Computed values

Hf2Co3Ge, (10-10)-cut slab, slab thickness of about 9 Å, indexed in the ordered cell, Co atoms nearest the surface replaced with Mn / GGA-PBEsol / nearest-neighbor distance averaged over all atoms 2.480 Å / height difference Δz between the highest and lowest atoms 7.508 Å / nearest-neighbour separation between a substitutional atom and the host film 2.513 Å
rhombohedral Pd2CuSn4 (R-3m), (10-11) surface, film 3.7 angstroms in thickness / HSE06 hybrid DFT (remark: doubtful: it includes the strain energy of another functional's geometry) / E_surf 0.69 J/m2
triclinic Ca3Pt4Zn7 (P-1), Al_Zn (next to 3 Pt and 5 Zn), 1 out of 14 / HSE06 hybrid DFT / substitutional energy -0.55 eV
monoclinic InGa2As3 (C2), (100) surface, film 12.3 angstroms in thickness / SG4 / E_vac − E_CBM 3.95 eV
tetragonal Sr2As (I4/mmm), (100) surface, film 4.8 angstroms in thickness / HSE06 hybrid DFT / E_vac − E_CBM 2.14 eV
Zr2CoSi (Pmc21) / r2SCAN meta-GGA / ΔEf -0.62 eV atom⁻¹
rhombohedral TaWMoP3 (R3) / PBEsol+DMFT / maximum PM-phase persistent d-shell moment 0.062 μ_B / instantaneous d-shell moment (maximum over sites) 1.731 μ_B
cubic MnAl12 (Im-3), Ti_Al, 1 out of 24 / HSEsol / electronic density of states near the Fermi level (within about 0.4 eV) 0.296 states/eV per atom
orthorhombic ZrRh (Cmcm) / r2SCAN meta-GGA / compression modulus 174 GPa
hexagonal La3Rh2CuIn3 (P-62m), (10-10) surface, film 6.5 angstroms in thickness / HSEsol / electronic density of states near the Fermi level (within about 0.2 eV) 0.507 states/eV per atom
GaAl4N5 (Immm), (001) surface, 14.4 Å film / HSE06 hybrid DFT / E_surf 3.43 J/m2
monoclinic BaTiO3 (P21/m), Y_Ba, 1 out of 6 / GGA-PBEsol / substitutional energy 0.23 eV
CoCl3 (P-31m), sheet, 3 layers / r2SCAN meta-GGA / E_vac − E_CBM 5.44 eV
TiRu2NiAl2 (P4mm), Hf substituting for Ti, 1 in 4 / r2SCAN meta-GGA / electronic density of states near the Fermi level (within about 0.4 eV) 0.380 states/eV per atom
tetragonal Sr3Al2O6 (I4/mmm), (101) surface, film 11.0 angstroms in thickness / r2SCAN+D4 / E_vac − E_CBM 1.76 eV
rhombohedral Mg6S5Se (R3) / MACE-MPA-0 (machine-learned potential) / compression modulus 52 GPa
BaWN3 (C2/m), (010) surface, 7.7 Å film / r2SCAN meta-GGA / theoretical band-gap energy 1.17 eV
cubic Y2ZnAl (Fm-3m), (110) surface, film 7.5 angstroms in thickness / r2SCAN meta-GGA / E_surf 1.18 J/m2
orthorhombic Fe2Pt3 (Fdd2), (100) surface, film 4.6 angstroms in thickness / GGA-PBEsol / electronic density of states near the Fermi level (within about 0.2 eV) 0.935 states/eV per atom / spin polarization near the Fermi level -52.74 % / largest on-site spin moment 3.146 μ_B
trigonal MgCd2HgS4 (P3m1), S_Hg^{×}, 32 atoms per supercell, pure elements as reference / HSE06 hybrid DFT (remark: doubtful: it includes the strain energy of another functional's geometry) / E_form 1.94 eV
Ir8Cu (I4/mmm), (110) surface, 22.9 Å film / HSEsol / E_vac − EF 5.84 eV
monoclinic HfTi2GeO8 (Cm), In_Ti (5-fold site), 1 out of 6 / r2SCAN-L / total magnetization of the cell 1 μ_B / largest on-site spin moment 0.693 μ_B
CaZn (Pm-3m), (110) surface, 10.2 Å film / r2SCAN meta-GGA / nearest-neighbor distance averaged over all atoms 3.023 Å / film thickness measured between the outermost atomic centers 7.998 Å / shortest nearest-neighbor distance 3.004 Å
triclinic MoWIn2O8 (P-1) / PBEsol+DMFT / maximum PM-phase persistent d-shell moment 1.705 μ_B / instantaneous d-shell moment (maximum over sites) 2.118 μ_B